NbVF6 (P-1) | r2SCAN+U | bandgap pressure coefficient αP: 38.5 meV/GPa | calculated dE_g/d ln V: -0.38 eV | calculated volume deformation potential of the minimum direct band gap: 1.36 eV | d(log moment)/d(log volume): 0.00 | hydrostatic bulk modulus: 10.0 GPa
LiSr₃IrO₆ (No. 15) | r²SCAN | bandgap pressure coefficient αP: -6.5 meV/GPa | calculated dE_g/d ln V: 0.69 eV | calculated volume deformation potential of the minimum direct band gap: 0.53 eV | d(log moment)/d(log volume): 0.25 | hydrostatic bulk modulus: 105 GPa
K₂ZnCl₄ (No. 62) | r2SCAN+rVV10 | bandgap pressure coefficient αP: 36.7 meV/GPa | calculated dE_g/d ln V: -0.62 eV | calculated volume deformation potential of the minimum direct band gap: -0.62 eV | hydrostatic bulk modulus: 16.9 GPa
Tl₂Mn₂O₇ (No. 227) | r2SCAN+U | bandgap pressure coefficient αP: 18.0 meV/GPa | calculated dE_g/d ln V: -3.53 eV | calculated volume deformation potential of the minimum direct band gap: -3.89 eV | d(log moment)/d(log volume): 0.75 | hydrostatic bulk modulus: 196 GPa
BiFe(AsO4)2 (I-4m2) | r2SCAN+U | bandgap pressure coefficient αP: -31.8 meV/GPa | calculated dE_g/d ln V: 3.88 eV | calculated volume deformation potential of the minimum direct band gap: 3.88 eV | d(log moment)/d(log volume): 0.05 | hydrostatic bulk modulus: 122 GPa
InCr₂VO₆ (No. 146) | r2SCAN+U | bandgap pressure coefficient αP: -3.0 meV/GPa | calculated dE_g/d ln V: 0.63 eV | calculated volume deformation potential of the minimum direct band gap: 0.51 eV | d(log moment)/d(log volume): 0.23 | hydrostatic bulk modulus: 212 GPa
NaLiB₂N₂H₁₀ (No. 2) | r2SCAN+rVV10 | bandgap pressure coefficient αP: 63.2 meV/GPa | calculated dE_g/d ln V: -0.97 eV | hydrostatic bulk modulus: 15.3 GPa
Bi₂TeO₆ (No. 14) | r²SCAN | bandgap pressure coefficient αP: 0.9 meV/GPa | calculated dE_g/d ln V: -0.03 eV | calculated volume deformation potential of the minimum direct band gap: -0.32 eV | hydrostatic bulk modulus: 28.4 GPa
C₂₆H₂₀N₂O₈ (No. 2) | r2SCAN+rVV10 | bandgap pressure coefficient αP: -119 meV/GPa | calculated dE_g/d ln V: 1.53 eV | calculated volume deformation potential of the minimum direct band gap: 1.56 eV | hydrostatic bulk modulus: 12.9 GPa
ZnB₂O₄ (No. 15) | r²SCAN | bandgap pressure coefficient αP: 57.4 meV/GPa | calculated dE_g/d ln V: -5.99 eV | hydrostatic bulk modulus: 104 GPa
La2HfVN5 (Cmc21) | r²SCAN | bandgap pressure coefficient αP: -16.2 meV/GPa | calculated dE_g/d ln V: 2.18 eV | calculated volume deformation potential of the minimum direct band gap: 3.10 eV | hydrostatic bulk modulus: 135 GPa
C₈H₈HoNO₉ (No. 2) | r2SCAN+rVV10 (remark: 4f levels left out) | bandgap pressure coefficient αP: -45.1 meV/GPa | calculated dE_g/d ln V: 1.43 eV | calculated volume deformation potential of the minimum direct band gap: 1.38 eV | hydrostatic bulk modulus: 31.7 GPa
Sr₂LaTa₃O₁₁ (No. 71) | r²SCAN | bandgap pressure coefficient αP: 9.3 meV/GPa | calculated dE_g/d ln V: -1.16 eV | calculated volume deformation potential of the minimum direct band gap: -1.42 eV | hydrostatic bulk modulus: 124 GPa
AuSnF₆ (No. 2) | r2SCAN+rVV10 | bandgap pressure coefficient αP: -0.4 meV/GPa | calculated dE_g/d ln V: 0.01 eV | calculated volume deformation potential of the minimum direct band gap: -0.07 eV | d(log moment)/d(log volume): -0.02 | hydrostatic bulk modulus: 34.3 GPa
Ca6InN5 (P63/mcm) | r²SCAN | bandgap pressure coefficient αP: -9.9 meV/GPa | calculated dE_g/d ln V: 0.67 eV | calculated volume deformation potential of the minimum direct band gap: 0.67 eV | hydrostatic bulk modulus: 68.3 GPa
AgGaSnSe₄ (No. 82) | r2SCAN+rVV10 | bandgap pressure coefficient αP: -4.3 meV/GPa | calculated dE_g/d ln V: 0.15 eV | calculated volume deformation potential of the minimum direct band gap: 0.15 eV | hydrostatic bulk modulus: 34.3 GPa
TiVIrAl (F-43m) | r²SCAN | bandgap pressure coefficient αP: -8.2 meV/GPa | calculated dE_g/d ln V: 1.57 eV | calculated volume deformation potential of the minimum direct band gap: 1.59 eV | d(log moment)/d(log volume): 0.28 | hydrostatic bulk modulus: 193 GPa
AgMgVO4 (Pnma) | r²SCAN | bandgap pressure coefficient αP: 3.0 meV/GPa | calculated dE_g/d ln V: -0.31 eV | hydrostatic bulk modulus: 106 GPa
KNaGeO₃ (No. 33) | r²SCAN | bandgap pressure coefficient αP: 73.8 meV/GPa | calculated dE_g/d ln V: -3.66 eV | calculated volume deformation potential of the minimum direct band gap: -3.69 eV | hydrostatic bulk modulus: 49.7 GPa
Ba₂Ru₃O₈ (No. 12) | r²SCAN | bandgap pressure coefficient αP: -5.4 meV/GPa | calculated dE_g/d ln V: 0.61 eV | calculated volume deformation potential of the minimum direct band gap: 0.50 eV | d(log moment)/d(log volume): 0.54 | hydrostatic bulk modulus: 114 GPa
BaCo₃(P₂O₇)₂ (No. 14) | r2SCAN+U | bandgap pressure coefficient αP: -0.1 meV/GPa | calculated dE_g/d ln V: 0.01 eV | calculated volume deformation potential of the minimum direct band gap: 0.00 eV | d(log moment)/d(log volume): 0.00 | hydrostatic bulk modulus: 89.4 GPa
C₄H₁₆Br₃CeO₄ (No. 2) | r2SCAN+rVV10 | bandgap pressure coefficient αP: -10.1 meV/GPa | calculated dE_g/d ln V: 0.13 eV | calculated volume deformation potential of the minimum direct band gap: 0.09 eV | hydrostatic bulk modulus: 12.9 GPa
Sr2AgP (R-3m) | r2SCAN+rVV10 | bandgap pressure coefficient αP: -60.1 meV/GPa | calculated dE_g/d ln V: 1.73 eV | calculated volume deformation potential of the minimum direct band gap: 1.49 eV | hydrostatic bulk modulus: 28.8 GPa
Tl₂Au₄S₃ (No. 59) | r²SCAN | bandgap pressure coefficient αP: -53.1 meV/GPa | calculated dE_g/d ln V: 1.41 eV | calculated volume deformation potential of the minimum direct band gap: 1.41 eV | hydrostatic bulk modulus: 26.6 GPa